Simulation summary

BaIn2 (Imma), (121) surface | r²SCAN | E_surf: 0.61 J/m²
La2MgGeO6 (R-3), (10-14) surface | r2SCAN+rVV10 | E_surf: 1.47 J/m²
Sc2Se2S (C2/m, No. 12), (010) surface | r²SCAN | E_surf: 0.47 J/m²
Hg7AuIn32Se24 (P1, No. 1), (101) surface | r2SCAN+rVV10 | E_surf: 0.44 J/m²
Sc2TaB6 (P6/mmm, No. 191), (20-21) surface | r2SCAN+rVV10 | E_surf: 3.49 J/m²
V2C (P-3m1), (0001) surface | r2SCAN+rVV10 | E_surf: 3.26 J/m²
BiInTe (P-3m1), (01-13) surface | r2SCAN+rVV10 | E_surf: 0.51 J/m²
Cr2O(PO4) (C2/c, No. 15), (10-1) surface | r2SCAN+U+rVV10 | E_surf: 1.17 J/m²
BaV2O6 (C222, No. 21), (110) surface | r2SCAN+rVV10 (remark: perhaps lowered by a distortion) | E_surf: 0.75 J/m²
Ag16OsTa15O48 (R-3, No. 148), (10-14) surface | r²SCAN | E_surf: 1.25 J/m²
TlSc3N2 (P63/mmc, No. 194), (0001) surface | r²SCAN | E_surf: 1.68 J/m²
Hf6CN2 (C2/m, No. 12), (110) surface | r²SCAN | E_surf: 2.29 J/m²
SrYF5 (C2/c, No. 15), (100) surface | r²SCAN | E_surf: 0.60 J/m²
Ta2Ni3Ge (P63/mmc), (20-21) surface | r²SCAN | E_surf: 2.50 J/m²
Ag8Hg16In7ZrSe32 (P1, No. 1), (010) surface | r2SCAN+rVV10 | E_surf: 0.35 J/m²
ErCuPb (P63mc, No. 186), (0001) surface | r²SCAN | E_surf: 1.41 J/m²
Tl3ZnCl5 (I4/mcm, No. 140), (101) surface | r²SCAN | E_surf: 0.15 J/m²
ScV6Ge6 (P6/mmm, No. 191), (10-11) surface | r²SCAN | E_surf: 1.97 J/m²
PdAlSn (F-43m), (331) surface | r²SCAN | E_surf: 1.02 J/m²
MnCo5Al4 (P4/mmm), (111) surface | r²SCAN | E_surf: 2.47 J/m²
Pd4SiAs (Pnma, No. 62), (114) surface | r²SCAN | E_surf: 1.13 J/m²
Hf3Si (P42/n), (110) surface | r²SCAN | E_surf: 2.06 J/m²
ordered SnSe0.0625S1.9375 (R3m, No. 160), (10-14) surface | r²SCAN (remark: may be polar) | E_surf: 0.46 J/m²
dhcp La (P63/mmc), (0001) surface | r²SCAN | E_surf: 0.74 J/m²
SrCu4Au8 (I4/mmm, No. 139), (001) surface | r²SCAN | E_surf: 1.06 J/m²
HfMoN (P4/nmm), (001) surface | r2SCAN+rVV10 | E_surf: 1.90 J/m²
CuAl2-type Ta2Ni (I4/mcm), (301) surface, no spin | r²SCAN | E_surf: 3.06 J/m²
Y2Ni12P7 (P-6, No. 174), (10-10) surface, no spin | r²SCAN | E_surf: 1.36 J/m²
InI2Br (P1, No. 1), (-111) surface | r2SCAN+rVV10 | E_surf: 0.21 J/m²
TiSeI (P21/m, No. 11), (100) surface | r2SCAN+rVV10 | E_surf: 0.27 J/m²
ordered AgIn0.5Ga0.5Te2 (I-4, No. 82), (110) surface | r²SCAN | E_surf: 0.28 J/m²
ZnBeO2 (I-42d), (102) surface | r²SCAN | E_surf: 1.31 J/m²